Calculated properties

formula; symmetry; case; functional; calculated smallest direct gap [eV]
TaNbO5; Pm; -0.75% biaxial strain in the (001) plane; DFT-PBEsol; 2.735